Simulation summary

[DFT (PBEsol)] tetragonal Hf3Ru4Fe [P4/mmm], neutral Fe-site vacancy, 32-atom cell, from the pure elements: E_f = 2.25 eV
[HSE06 hybrid DFT] cubic LiTaIrAl [F-43m], neutral Ir-site vacancy, 32-atom cell, from the pure elements (remark: doubtful: it includes the strain energy of another functional's geometry): E_f = 7.15 eV
[DFT (PBEsol)] orthorhombic Zn3Ga2Si3N8 [Cmm2], neutral N-site vacancy (next to 1 Ga and 3 Si), 32-atom cell, from the pure elements: E_f = 4.98 eV
[r2SCAN meta-GGA] rhombohedral In2Ga4AlAs7 [R3m], neutral In antisite on the Al site, 56-atom cell, from the pure elements: E_f = 0.52 eV
[MACE-MPA-0 (machine-learned potential)] PbSn3Te4 [Cmmm], neutral Te-on-Sn antisite (site 2 of 2), 32-atom cell, from the pure elements: E_f = 1.11 eV
[vdW-DF3-opt1] triclinic ScBiS2 [P1], neutral interstitial H atom, 32-atom cell, from the pure elements (remark: doubtful: it includes the strain energy of another functional's geometry): E_f = 0.08 eV
[DFT (PBEsol)] NaBa4B3N6 [Im-3m], neutral Ba interstitial, 28-atom cell, from the pure elements: E_f = 4.78 eV
[SevenNet-l3i5 (machine-learned potential)] rhombohedral RbBrCl2 [R-3m], neutral Br antisite on the Cl site, 48-atom cell, from the pure elements: E_f = 0.21 eV
[DFT (PBEsol)] TaMn4Ga [F-43m], neutral Ga-on-Mn antisite, 24-atom cell, from the pure elements: E_f = 0.22 eV
[PET-MAD-S 1.6 (machine-learned potential)] orthorhombic GaAl3P3As [Amm2], neutral P antisite on the Ga site, 32-atom cell, from the pure elements: E_f = 2.33 eV
[HSE06 hybrid DFT] tetragonal Cs5CuO2Te [P4/mmm], neutral O-site vacancy, 36-atom cell, from the pure elements (remark: doubtful: it includes the strain energy of another functional's geometry): E_f = 4.24 eV
[optPBE-vdW] hexagonal CrIr2 [P-62m], neutral Ir antisite on the Cr site (site 2 of 2), 27-atom cell, Cr-rich (remark: doubtful: it includes the strain energy of another functional's geometry): E_f = 1.08 eV
[optPBE-vdW] Ta3WS6Se2 [Imm2], neutral Se-on-S antisite (next to 2 Ta and 1 W), 24-atom cell, from the pure elements (remark: doubtful: it includes the strain energy of another functional's geometry): E_f = 0.67 eV
[DFT (PBEsol)] Zr2TiNi9 [P4/mmm], neutral Zr-on-Ni antisite (site 3 of 4), 48-atom cell, from the pure elements: E_f = 2.22 eV
[SevenNet-0 (machine-learned potential)] monoclinic ScHf2TaC4 [P2/m], neutral Hf-site vacancy (site 1 of 2), 32-atom cell, from the pure elements: E_f = 7.57 eV
[r2SCAN meta-GGA] hexagonal Sc3ZnO [P63/m], neutral interstitial N atom, 30-atom cell, from the pure elements: E_f = -2.53 eV
[HSE06 hybrid DFT] tetragonal La2Zn4GaAl3 [P-4m2], neutral Al-site vacancy (5-fold site), 30-atom cell, from the pure elements (remark: doubtful: it includes the strain energy of another functional's geometry): E_f = 1.56 eV
[r²SCAN+rVV10] Ni6InSb [P-6m2], neutral In-on-Ni antisite (site 2 of 2), 24-atom cell, from the pure elements: E_f = 1.17 eV
[PET-OMAD-S (machine-learned potential)] trigonal Ir2Cu3Al3 [P3m1], neutral Cu-site vacancy (next to 4 Al, 3 Cu and 4 Ir), 32-atom cell, from the pure elements: E_f = -0.18 eV
[DFT (PBEsol)] tetragonal WPd6In [P4/mmm], neutral W-site vacancy, 32-atom cell, from the pure elements: E_f = 0.11 eV
[SOGGA] quadruple perovskite LuFe4Cu3O12, neutral Fe-site vacancy, 40-atom cell, from the pure elements (remark: doubtful: it includes the strain energy of another functional's geometry): E_f = 3.66 eV
[HSE06 hybrid DFT] trigonal InAl3PAs3 [P3m1], neutral As-site vacancy (site 1 of 6), 48-atom cell, from the pure elements (remark: doubtful: it includes the strain energy of another functional's geometry): E_f = 4.35 eV
[HSE06 hybrid DFT] MoCu3Te4 [P-43m], neutral Cu interstitial, 32-atom cell, from the pure elements (remark: doubtful: it includes the strain energy of another functional's geometry): E_f = 0.65 eV
[r²SCAN+D4] CsNa2Bi [R-3m], neutral Na vacancy, 32-atom cell, from the pure elements: E_f = 1.20 eV